Simulation summary

We ran r2SCAN on Ti10O19 (C2/m) and found that its formation energy is -3.3 eV per atom. As measured, Ti10O19 (phase not stated) has a formation enthalpy of -8967.7 kJ/mol, or -3.205 eV/atom (298 K). We ran HSE06+D3 on F5Mo2O4Rb (Pnma, no. 62) and found that its formation energy is -2.3 eV per atom.